First-principles data

| Compound | Symmetry | Case | Functional | Remark | Result |
|---|---|---|---|---|---|
| intermetallic HfTaAl4 | F-43m | Hf-site Zr, 1 out of 4 | DFT (LDA) | - | DOS near E_F (about ±0.4 eV) 0.463 states/eV per atom |
| nickel thallium lead oxide NiTl2PbO6 | C2 | neutral O-site vacancy (site 2 of 3), supercell size: 30 atoms | SOGGA11 | - | DOS near E_F (about ±0.4 eV) 0.290 states/eV per atom; spin polarization ratio near the Fermi energy -12.07 %; total spin magnetic moment of the cell 2.007 μB; maximum site-projected spin moment 1.492 μB |
| titanium iron oxide TiFeO4 | I-4m2 | - | DFT-HSE06 | - | DOS near E_F (about ±0.4 eV) 0.086 states/eV per atom; spin polarization ratio near the Fermi energy 100 %; maximum site-projected spin moment 3.679 μB |
| intermetallic FeCo3 | I4/mmm | neutral O interstitial, supercell size: 32 atoms | DFT-PBEsol | - | DOS near E_F (about ±0.4 eV) 1.186 states/eV per atom; spin polarization ratio near the Fermi energy -26.91 %; maximum site-projected spin moment 2.608 μB |
| intermetallic YHfNi2Al4 | Amm2 | - | DFT-r2SCAN | - | DOS near E_F (about ±0.4 eV) 0.310 states/eV per atom |
| Hf2Cu2SnSiAs2 | P-4m2 | - | PBEsol+SOC | - | DOS near E_F (about ±0.4 eV) 0.216 states/eV per atom |
| intermetallic MnFe7 | I4/mmm | Mn-site Cr, 1 out of 4 | DFT-PBEsol | doubtful | DOS near E_F (about ±0.4 eV) 0.977 states/eV per atom; spin polarization ratio near the Fermi energy 33.04 %; total spin magnetic moment of the cell 60.77 μB; maximum site-projected spin moment 2.381 μB |
| lanthanum palladium platinum silicide La4Pd3PtSi4 | C2 | - | DFT-PBEsol | - | DOS near E_F (about ±0.4 eV) 0.674 states/eV per atom; ΔE_mix vs. I41md LaPdSi and I41md LaPtSi -1.576 meV/atom |
| hafnium antimonide Hf5Sb3 | Fmmm | - | optPBE-vdW | - | DOS near E_F (about ±0.4 eV) 0.487 states/eV per atom |
| ScPd4As2 | P42/mnm | - | r2SCAN-L | - | DOS near E_F (about ±0.4 eV) 0.572 states/eV per atom |
| intermetallic BaCaGa | P4/nmm | - | BEEF-vdW | - | DOS near E_F (about ±0.4 eV) 1.295 states/eV per atom |
| Zr3Se4Te2 | - | two-dimensional crystal | DFT-PBEsol | - | DOS near E_F (about ±0.4 eV) 0.200 states/eV per atom |
| intermetallic WPd2Ag | P4/mmm | - | rMGGAC | - | DOS near E_F (about ±0.4 eV) 0.529 states/eV per atom |
| intermetallic MgPt5Ga | P4/mmm | Ga-site As, 1 out of 4 | optB88-vdW | - | DOS near E_F (about ±0.4 eV) 0.707 states/eV per atom |
| Ru5Pt7 | Cm | neutral Ru vacancy (site 1 of 5), 36-atom cell | DFT-PBEsol | - | DOS near E_F (about ±0.4 eV) 1.028 states/eV per atom |
| intermetallic CrFeNi6 | P4/mmm | neutral Ni on the Fe site, supercell size: 32 atoms | DFT-r2SCAN | - | DOS near E_F (about ±0.4 eV) 0.973 states/eV per atom; spin polarization ratio near the Fermi energy -0.73 %; total spin magnetic moment of the cell 35.27 μB; maximum site-projected spin moment 3.207 μB |
| zirconium silver sulfide Zr2AgS4 | I41/amd | neutral Zr-site vacancy, supercell size: 28 atoms | rMGGAC | - | DOS near E_F (about ±0.4 eV) 0.014 states/eV per atom |
| palladium telluride PdTe2 | Pnma | Te-site Se (site 2 of 2), 1 out of 16 | DFT-PBEsol | - | DOS near E_F (about ±0.4 eV) 0.452 states/eV per atom |
| intermetallic V3W | Fm-3m | neutral vanadium on the W site, supercell size: 32 atoms | DFT-r2SCAN | doubtful: the average over energy may be far from the value at the Fermi level itself, and can even change the other way | DOS near E_F (about ±0.4 eV) 1.359 states/eV per atom |
| nickel cobalt telluride NiCo2Te4 | I41/amd | - | DFT (LDA) | - | DOS near E_F (about ±0.4 eV) 0.460 states/eV per atom |
| TiRuP | P31m | - | DFT-HSE06 | - | DOS near E_F (about ±0.4 eV) 0.388 states/eV per atom |
| Zr8Ge2C3N3 | P-3m1 | neutral Zr-site vacancy (next to 6 N), supercell size: 48 atoms | HSE12s | - | DOS near E_F (about ±0.4 eV) 0.246 states/eV per atom |
| cobalt nickel silicide CoNi2Si6 | C2/m | Si-site Ga (4-fold site), 1 out of 24 | DFT-r2SCAN | - | DOS near E_F (about ±0.4 eV) 0.156 states/eV per atom |
| Sr2Pt3NiAl4 | P-4m2 | neutral Al-on-Sr antisite, 30-atom cell | DFT (LDA) | - | DOS near E_F (about ±0.4 eV) 0.528 states/eV per atom |
| Y8NSe3S3 | R-3m | neutral S-site vacancy, supercell size: 30 atoms | DFT-PBEsol | - | DOS near E_F (about ±0.4 eV) 0.437 states/eV per atom |
| intermetallic La3Rh2Pt7 | C2/m | neutral Pt-site vacancy (6-fold site), supercell size: 36 atoms | DFT-PBEsol | - | DOS near E_F (about ±0.4 eV) 0.769 states/eV per atom |
| 211 MAX phase Ti2AlC | - | C-site Si, 1 out of 8 | AM05 | - | DOS near E_F (about ±0.4 eV) 0.441 states/eV per atom |
| intermetallic Pd9CuSn2 | P4/mmm | - | DFT-PBEsol | - | DOS near E_F (about ±0.4 eV) 0.802 states/eV per atom |
| titanium vanadium molybdenum carbide Ti3VMoC5 | Cm | - | DFT-r2SCAN | - | DOS near E_F (about ±0.4 eV) 0.344 states/eV per atom; Hill shear modulus 214.1 GPa; modulus of elasticity (Hill average) 516.7 GPa; ΔE_mix vs. C2/m Ti3V2C5 and C2/m Ti3Mo2C5 -2.862 meV/atom; Poisson's ratio ν_H in the Hill approximation 0.207; aggregate compressional wave velocity V_P 9.912 km/s |
| barium copper gallium germanide Ba2CuGa3Ge4 | C222 | Ga-site Si (4-fold site), 1 out of 9 | DFT-PBEsol | - | DOS near E_F (about ±0.4 eV) 0.318 states/eV per atom |
| Hf5Sn4 | P63/mcm | neutral Sn vacancy (8-fold site), 36-atom cell | r2SCAN+SOC | - | DOS near E_F (about ±0.4 eV) 0.522 states/eV per atom |
| Cr2Pd9Zn | P4/mmm | - | DFT-PBEsol | not the ground state | DOS near E_F (about ±0.4 eV) 1.160 states/eV per atom; spin polarization ratio near the Fermi energy 39.12 %; maximum site-projected spin moment 2.704 μB |